Computed values

NiBe3 [Pmma] | r²SCAN | volume: 8.3 Å³ per atom
Hf₂O(011) slab [No. 58] | r²SCAN | work function: 3.86 eV
BiSc₂O₂ [No. 139] | PBEsol | electrical resistivity at 300 K: 35.0 micro-ohm cm
Pb₂Sn₂O₇ [No. 227] | a learned potential, on a structure that the potential relaxed and DFT didn't | volume of the MLFF-optimized structure without DFT optimization: 13.14 Å³ per atom | energy of formation ΔEf from a machine-learned interatomic potential at the geometry optimized with that potential rather than DFT: -1.439 eV/atom | ΔE_MLIP vs. competing phases (MLIP-relaxed, not DFT-relaxed): 125 meV per atom
Ba₆ZrO₈ [No. 225] | Boltzmann equation in r²SCAN | fraction of the phonon thermal conductivity carried by interband tunneling at 300 K (r2SCAN BTE): 21.29 % | max-to-min anisotropy ratio of the phonon thermal conductivity at 300 K from r²SCAN BTE calculations: 1.00 | r2SCAN phonon thermal conductivity κph in the direction of poorest heat conduction at 300 K: 1.80 W/mK | ⟨Γ/ω⟩ (phonon BTE, r2SCAN, 300 K): 6.32 % | BTE-calculated mean phonon thermal conductivity κph at 300 K using the r²SCAN functional: 1.80 W/mK
WO₃ [No. 143] | HSEsol | total magnetic moment per atom: 0.00 Bohr magnetons per atom
YCo₂Ge [No. 62] | r²SCAN | volume: 16.1 Å³ per atom
Li₆Zn₂In₄Ga₈Se₁₂S₅ [No. 164] | HSE06 | computed lowest direct bandgap: 1.27 eV | computed Eg (with SOC): 1.25 eV
TiTa₂O₄N₂ [No. 2] | r²SCANh | computed lowest direct bandgap: 3.36 eV | computed Eg (with SOC): 3.16 eV | density: 9.01 g cm⁻³ | ΔE vs. competing phases: 31 meV per atom
sulvanite (Cu₃VS₄), temperature: 300 | Boltzmann equation in r²SCAN+rVV10 | average κ_lat (r2SCAN+vdW, 300 K): 10.7 W/mK | κ_lat along the lowest-conductivity axis (T = 300 K, BTE, r²SCAN): 10.75 W/mK | max-to-min anisotropy ratio of the phonon thermal conductivity at 300 K from r²SCAN BTE calculations: 1.00 | ⟨Γ/ω⟩ (phonon BTE, r2SCAN, 300 K): 1.40 % | fraction of the phonon thermal conductivity carried by interband tunneling at 300 K (r2SCAN BTE): 1.00 %
Mg₃W₃Si₄O₁₀S₆F₂ [No. 1] | r²SCAN+rVV10 | computed lowest direct bandgap: 2.35 eV
Cs₂InAlO₄ [No. 82] | HSE06 | volume: 19.0 Å³ per atom
W₄Mo₃Te₆S₈ [No. 174] | r²SCAN+rVV10 | density: 7.18 g cm⁻³ | ΔE vs. competing phases: 24 meV per atom | crystal binding energy relative to isolated atoms: 4.98 eV/atom
Ti₃ZnO [No. 63] | linear response in r²SCAN | electron-phonon coupling constant λ: 0.42
MgPdO₃ [No. 148] | r²SCAN | computed VBM–CBM gap: 1.99 eV
LaZn₁₀Al(110) slab [No. 141] | r²SCAN | surface energy γ: 1.09 J/m2
NF₃(101̄2) slab [No. 173] | r²SCAN+rVV10 | surface energy γ: 0.09 J/m2
Sr₂C₁₂HF [No. 187] | r²SCAN | bulk modulus B0: 143 GPa
Sc4AsSe4 [I4/m] | r²SCAN | total magnetic moment per atom: 0.00 Bohr magnetons per atom
Pt₂IrTe₄ [No. 166] | r²SCAN+rVV10 | formation energy per atom: -0.34 eV/atom
RaSc2O4 [C2/c] | r²SCAN | bulk modulus B0: 126 GPa
Ba₂CdTe₄(011) slab [No. 7] | r²SCAN+rVV10 | surface energy γ: 0.51 J/m2
Bi3Se4 [R-3m], start: r²SCAN | G0W0 from r²SCAN | G0W0 quasiparticle lifetime of electrons 2 eV above the Fermi level: 4.2 fs | inelastic mean free path (IMFP) of 2 eV electrons from G₀W₀: 2.5 nm | inelastic mean free path (IMFP) of 5 eV electrons from G₀W₀: 2.1 nm
Sr₆CaY₂O₉ [No. 162] | r²SCAN+rVV10 | computed VBM–CBM gap: 0.00 eV
Na₂ZnF₄ [No. 55] | HSE06 | computed VBM–CBM gap: 6.93 eV
Ni₇O₈ [No. 225] | r²SCAN | volume: 9.4 Å³ per atom
Rb₂Ce₂S₅ [No. 64] | r²SCAN+rVV10 | density: 4.29 g cm⁻³ | ΔE vs. competing phases: 34 meV per atom | crystal binding energy relative to isolated atoms: 4.75 eV/atom
(BF₃)(PF₃) [No. 19], (210) surface | r²SCAN+rVV10 (remark: perhaps lowered by a distortion) | surface energy γ: 0.09 J/m2
MgAl₂O₄ spinel(100) slab [No. 227] | r²SCAN | ionization energy: 6.53 eV
Pt₂HfS₆ [No. 162] | r²SCAN+rVV10 | bulk modulus B0: 37 GPa
NaCu₃TiSe₄ [No. 8] | HSE06 | volume: 21.8 Å³ per atom
Ba₃MgCd₅As₆ [No. 62] | HSE06+D3 | computed VBM–CBM gap: 1.20 eV